DFT results

- Mo2Co3Rh3 (Pm): MACE-MPA-0 (machine-learned potential) shear modulus (Hill average) 129.5 GPa, Young's modulus (Hill average) 333.6 GPa, highest zone-centre vibration of the computed cell 237.2 cm⁻¹, energy of mixing from MoCo3 and MoRh3 in the P63/mmc structure 29.76 meV/atom, Poisson's ratio (Hill average) 0.288, longitudinal speed of sound in a polycrystal 6.372 km/s
- InGa4As3Sb2 (R3m): PET-OMAD-S (machine-learned potential) shear modulus (Hill average) 29.07 GPa, Young's modulus (Hill average) 73.91 GPa, elastic constant C11 96.79 GPa, elastic constant C12 33.74 GPa, elastic constant C13 28.70 GPa, elastic constant C33 109.0 GPa
- In4Ga3N7 (No. 119): PBEsol shear modulus (Hill average) 69.14 GPa, Young's modulus (Hill average) 180.5 GPa, elastic constant C11 270.6 GPa, elastic constant C12 62.67 GPa, elastic constant C13 128.5 GPa
- ZrAg5 (C2/m): EAM (force field) shear modulus (Hill average) 23.35 GPa, Young's modulus (Hill average) 64.77 GPa, Poisson's ratio (Hill average) 0.387, longitudinal speed of sound in a polycrystal 3.618 km/s, transverse speed of sound in a polycrystal 1.554 km/s, elastic Debye temperature 199.3 K
- CsCaHClF (No. 47): LDA shear modulus (Hill average) 21.03 GPa, Young's modulus (Hill average) 53.19 GPa, Poisson's ratio (Hill average) 0.265, longitudinal speed of sound in a polycrystal 4.390 km/s, transverse speed of sound in a polycrystal 2.483 km/s, elastic Debye temperature 292.3 K
- Mn3Fe4 (No. 139): PET-OMat-S (machine-learned potential) shear modulus (Hill average) 77.74 GPa, Young's modulus (Hill average) 203.6 GPa, elastic constant C11 240.5 GPa, elastic constant C12 151.4 GPa, elastic constant C13 148.6 GPa, elastic constant C33 223.9 GPa
- SrOsO3 (C2/m): MACE-MPA-0 (machine-learned potential) shear modulus (Hill average) 38.22 GPa, Young's modulus (Hill average) 99.19 GPa, Poisson's ratio (Hill average) 0.298, longitudinal speed of sound in a polycrystal 4.402 km/s, transverse speed of sound in a polycrystal 2.362 km/s, elastic Debye temperature 313.0 K
- Fe7Co2Al3 (Immm): EAM (force field) shear modulus (Hill average) 70.27 GPa, Young's modulus (Hill average) 180.5 GPa, highest zone-centre vibration of the computed cell 345.6 cm⁻¹, energy of mixing from Fe3Al and Co3Al in the Fm-3m structure 12.28 meV/atom, Poisson's ratio (Hill average) 0.284, longitudinal speed of sound in a polycrystal 5.950 km/s
- CdHg3Se2Te2 (No. 160): Stillinger-Weber (force field) shear modulus (Hill average) 18.04 GPa, Young's modulus (Hill average) 47.93 GPa, elastic constant C11 72.34 GPa, elastic constant C12 34.21 GPa, elastic constant C13 32.52 GPa, elastic constant C33 76.71 GPa
- TiPdAl (No. 194): MACE-MPA-0 (machine-learned potential) shear modulus (Hill average) 46.50 GPa, Young's modulus (Hill average) 124.5 GPa, elastic constant C11 250.2 GPa, elastic constant C12 116.7 GPa, elastic constant C13 83.42 GPa, elastic constant C33 147.1 GPa
- silver aluminum ditelluride (AgAlTe2) (No. 115): HSE06 shear modulus (Hill average) 17.34 GPa, Young's modulus (Hill average) 46.21 GPa, elastic constant C11 76.75 GPa, elastic constant C12 23.27 GPa, elastic constant C13 37.62 GPa, elastic constant C33 63.57 GPa
- Mn4FeNi5 (P2/m): MACE-MPA-0 (machine-learned potential) shear modulus (Hill average) 73.59 GPa, Young's modulus (Hill average) 191.5 GPa, highest zone-centre vibration of the computed cell 259.7 cm⁻¹, energy of mixing from Mn2Fe3 and Mn2Ni3 in the R-3m structure -8.139 meV/atom, Poisson's ratio (Hill average) 0.301, longitudinal speed of sound in a polycrystal 5.521 km/s
- RbScF2Cl2 (No. 123): r²SCAN shear modulus (Hill average) 24.43 GPa, Young's modulus (Hill average) 62.17 GPa, elastic constant C11 133.1 GPa, elastic constant C12 13.95 GPa, elastic constant C13 16.48 GPa, elastic constant C33 67.98 GPa
- MnCo4Ni8 (No. 12): PET-OMat-S (machine-learned potential) shear modulus (Hill average) 88.41 GPa, Young's modulus (Hill average) 226.2 GPa, Poisson's ratio (Hill average) 0.279, longitudinal speed of sound in a polycrystal 5.703 km/s, transverse speed of sound in a polycrystal 3.156 km/s, elastic Debye temperature 471.5 K
- Sc2ZrO (No. 194): SevenNet-l3i5 (machine-learned potential) (remark: doubtful: it relaxed to a cell whose proportions differ from the given one's by over 8%) shear modulus (Hill average) 36.05 GPa, Young's modulus (Hill average) 96.14 GPa, elastic constant C11 195.9 GPa, elastic constant C12 91.42 GPa, elastic constant C13 69.35 GPa, elastic constant C33 92.72 GPa
- In5GaAs2Sb4 (No. 5): PBEsol shear modulus (Hill average) 23.27 GPa, Young's modulus (Hill average) 60.03 GPa, Poisson's ratio (Hill average) 0.290, Vickers hardness (empirical estimate) 3.514 GPa, longitudinal speed of sound in a polycrystal 3.726 km/s, transverse speed of sound in a polycrystal 2.028 km/s
- Cs2Na2SeTe (No. 99): PBEsol shear modulus (Hill average) 8.81 GPa, Young's modulus (Hill average) 22.72 GPa, elastic constant C11 32.55 GPa, elastic constant C12 6.88 GPa, elastic constant C13 14.05 GPa, elastic constant C33 27.02 GPa
- Ni3Pd3C2 (C2): PET-OMat-S (machine-learned potential) shear modulus (Hill average) 50.43 GPa, Young's modulus (Hill average) 138.0 GPa, highest zone-centre vibration of the computed cell 612.3 cm⁻¹, energy of mixing from Ni3C and Pd3C in the R-3c structure 38.40 meV/atom, Poisson's ratio (Hill average) 0.368, longitudinal speed of sound in a polycrystal 5.103 km/s
- MoBiF6 (No. 148): PET-OMat-S (machine-learned potential) (remark: doubtful: it relaxed to a cell whose proportions differ from the given one's by over 8%) shear modulus (Hill average) 12.97 GPa, Young's modulus (Hill average) 22.86 GPa, elastic constant C11 22.83 GPa, elastic constant C12 -13.85 GPa, elastic constant C13 5.66 GPa, elastic constant C33 30.33 GPa
- Pt2ZnGe2 (No. 164): PET-OMAD-S (machine-learned potential) shear modulus (Hill average) 32.93 GPa, Young's modulus (Hill average) 91.28 GPa, elastic constant C11 160.5 GPa, elastic constant C12 102.0 GPa, elastic constant C13 121.7 GPa, elastic constant C33 217.7 GPa
- Ti3Rh2Pd (No. 123): MACE-MPA-0 (machine-learned potential) shear modulus (Hill average) 43.42 GPa, Young's modulus (Hill average) 120.0 GPa, elastic constant C11 232.0 GPa, elastic constant C12 117.1 GPa, elastic constant C13 150.5 GPa, elastic constant C33 237.9 GPa
- TiTaAl4 (No. 63): MACE-MPA-0 (machine-learned potential) shear modulus (Hill average) 77.70 GPa, Young's modulus (Hill average) 197.8 GPa, Poisson's ratio (Hill average) 0.273, longitudinal speed of sound in a polycrystal 6.494 km/s, transverse speed of sound in a polycrystal 3.630 km/s, elastic Debye temperature 479.4 K
- Zr2TiNbN4 (No. 187): PET-MAD-S 1.6 (machine-learned potential) shear modulus (Hill average) 178.1 GPa, Young's modulus (Hill average) 428.4 GPa, elastic constant C11 488.1 GPa, elastic constant C12 122.5 GPa, elastic constant C13 92.33 GPa, elastic constant C33 573.0 GPa
- TaNb3Rh12 (No. 229): MACE-MPA-0 (machine-learned potential) shear modulus (Hill average) 140.8 GPa, Young's modulus (Hill average) 360.0 GPa, highest zone-centre vibration of the computed cell 222.6 cm⁻¹, energy of mixing from TaRh3 and NbRh3 in the Pm-3m structure -1.948 meV/atom, Poisson's ratio (Hill average) 0.279, longitudinal speed of sound in a polycrystal 6.242 km/s
- Zn6Te5Se (I222): SevenNet-l3i5 (machine-learned potential) shear modulus (Hill average) 20.81 GPa, Young's modulus (Hill average) 55.11 GPa, highest zone-centre vibration of the computed cell 194.1 cm⁻¹, energy of mixing from ZnTe and ZnSe in the P6422 structure 4.897 meV/atom, Poisson's ratio (Hill average) 0.324, longitudinal speed of sound in a polycrystal 3.666 km/s
- Sr3AlGaAs4 (Cm): PET-OMat-S (machine-learned potential) shear modulus (Hill average) 15.40 GPa, Young's modulus (Hill average) 40.35 GPa, highest zone-centre vibration of the computed cell 341.8 cm⁻¹, Poisson's ratio (Hill average) 0.310, longitudinal speed of sound in a polycrystal 3.562 km/s, transverse speed of sound in a polycrystal 1.868 km/s
- Hf6Zr2N (Fm-3m): MACE-MPA-0 (machine-learned potential) shear modulus (Hill average) 32.58 GPa, Young's modulus (Hill average) 89.10 GPa, elastic constant C11 126.7 GPa, elastic constant C12 104.9 GPa, elastic constant C44 65.00 GPa, Poisson's ratio (Hill average) 0.368